First-principles data

A neutral La antisite on the Ni site (6-fold site) in hexagonal LaZrNi8B2 in P6/mmm (36-atom supercell) was studied in vdW-DF, where its density of states within about 0.4 eV of the Fermi level equals 0.574 states/eV per atom.
Within r2SCAN+rVV10, a Cd-for-Ta substitution in hexagonal Ta2N in P-31m (substitution level 1/18) is found to have a substitution energy of 3.29 eV.
A Ta-for-Ti substitution (site 3 of 3) in monoclinic PbTi3O7 in P21/m (substitution level 1/12) was studied in HSE06 hybrid DFT (remark: doubtful: it includes the strain energy of another functional's geometry), where its substitution energy equals 1.70 eV.
hexagonal Ti2Ge in P-62m was studied in GGA-PBEsol, where its volume equals 15.9 Å³/atom.
Within r2SCAN+rVV10, orthorhombic CdSnAsP in I212121 is found to have a volume of 26.6 Å³/atom.
Within r2SCAN+D3(BJ), a neutral Te-site vacancy (site 2 of 3) in trigonal Hf2TiTe6 in P-3m1 (36-atom supercell) is found to have a density of states within about 0.4 eV of the Fermi level of 0.381 states/eV per atom.
Within r2SCAN+D3(BJ)-ATM, orthorhombic Mg3CdZn2O6 in C222 is found to have a computed widest gap near the Fermi level of 2.077 eV and a computed gap between filled and empty levels of 2.077 eV.
Within MS-B86bl, a neutral vanadium-site vacancy in orthorhombic HfV2P in Cmcm (24-atom host supercell, chemical potentials taken from the elemental phases) (remark: doubtful: it includes the strain energy of another functional's geometry) is found to have a formation energy of 2.97 eV.
A (111) film of Ti3Te (about 7 Å thick, with Zr for the outermost Ti) was studied in r2SCAN meta-GGA, where its density of states within about 0.2 eV of the Fermi level equals 0.956 states/eV per atom.
The (11-20) surface of W2RuIr4Cu in P3m1 (5.5 Å film) was studied in BLYP, where its density of states within about 0.2 eV of the Fermi level equals 1.100 states/eV per atom.
hexagonal Mo3Ru5 (11-20) in P-6m2 (5.5 Å slab) was studied in HISS, where its work function equals 4.51 eV.
Within HSE06 hybrid DFT, a neutral Al-site vacancy (site 2 of 2) in monoclinic InGaAlAs3 in C2 (36-atom supercell) is found to have a computed widest gap near the Fermi level of 1.028 eV and a computed gap between filled and empty levels of 0.000 eV.
Within r2SCAN meta-GGA, tetragonal Ta3Nb5 (110) in P4/mmm (11.6 Å slab) is found to have a mean distance to the nearest neighbour of 2.781 Å, a distance between the film's outermost nuclei of 9.245 Å and a shortest distance between two atoms of 2.729 Å.
Within HSE06 hybrid DFT, tetragonal Ti5AlSb2 in I4/mcm (remark: doubtful: it includes the strain energy of another functional's geometry) is found to have a formation energy of -0.58 eV/atom.
orthorhombic SrCO3 in Ama2 was studied in r2SCAN+D4, where its formation energy equals -2.43 eV/atom. Experimentally, SrCO3 (Pnma) has a formation enthalpy of -1218.4 kJ/mol (298 K).
orthorhombic MgPt3 in Cmmm was studied in BEEF-vdW, where its density of states within about 0.4 eV of the Fermi level equals 0.668 states/eV per atom.
A neutral Cd-site vacancy (site 2 of 2) in rhombohedral Cd2Zn5S6Te in R3m (42-atom host supercell, chemical potentials taken from the elemental phases) was studied in MACE-MPA-0 (machine-learned potential), where its formation energy equals 2.77 eV.
Within GGA-PBEsol, the (001) surface of AuSn4Sb in C2/c (8.8 Å film) is found to have a work function of 4.18 eV.
Zr2Nb2Pd in I4/mmm was studied in GGA-PBEsol, where its volume equals 18.5 Å³/atom.
Within rev-vdW-DF2, monoclinic Ga8Te5Se3 in Pm (remark: doubtful: the gap is so narrow that the bands may be inverted) is found to have a mean electron effective mass of 0.14 m_e.
rhombohedral NaScS2 (11-20) in R-3m (5.6 Å slab) was studied in DFT-LDA, where its electron affinity equals 3.72 eV.
Within GGA-PBEsol, monoclinic Fr5BrClI3 in Cm is found to have a mean electron effective mass of 0.31 m_e.
monoclinic W3VS5Se3 in Pm was studied in GFN1-xTB (tight binding) (remark: doubtful: it relaxed to a cell whose proportions differ from the given one's by over 8%), where its density of states within about 0.4 eV of the Fermi level equals 0.437 states/eV per atom.
Within r2SCAN meta-GGA, trigonal Rb2YScS4 (11-20) in P-3m1 (9.8 Å slab) is found to have a surface energy of 0.60 J/m2.
Within r2SCAN+rVV10, orthorhombic Ga6PAs5 in Pmm2 is found to have a computed widest gap near the Fermi level of 1.130 eV and a computed gap between filled and empty levels of 1.130 eV.
A sheet of HfS2 was studied in HISS, where its ionization energy equals 7.50 eV.
orthorhombic Fe2GeO5 (010) in Cmcm (9.8 Å slab) was studied in rigid-ion Morse (force field), where its surface energy equals 2.53 J/m2.
cubic Ba6Sr2Pd (111) in Fm-3m (7.2 Å slab) was studied in r2SCAN meta-GGA, where its surface energy equals 0.27 J/m2.
Within HISS, a Ru-for-Sn substitution in rock-salt SnTe in Fm-3m (substitution level 1/16) is found to have a computed widest gap near the Fermi level of 0.299 eV and a computed gap between filled and empty levels of 0.299 eV. Experimentally, undoped SnTe (Fm-3m) has a band gap of 0.3 eV (0 K).
Within r2SCAN+D3(BJ)-ATM, an I-for-Te substitution (site 1 of 2) in monoclinic Li2In2STe3 in C2 (substitution level 1/12) (remark: doubtful: it includes the strain energy of another functional's geometry) is found to have a substitution energy of 0.59 eV.
Within r2SCAN meta-GGA, an As-for-Te substitution (next to 3 Cd and 1 Mg) in monoclinic MgCd3S3Te in Cm (substitution level 1/4) is found to have a computed widest gap near the Fermi level of 0.791 eV and a computed gap between filled and empty levels of 0.000 eV.
Within r2SCAN meta-GGA, a neutral Sc antisite on the Al site in orthorhombic ScMnAl in Imma (36-atom supercell) is found to have a density of states within about 0.4 eV of the Fermi level of 0.921 states/eV per atom, a spin polarisation near the Fermi level of -39.14 %, a net spin moment of the cell of 28.01 μB and a largest spin moment on one atom of 2.997 μB.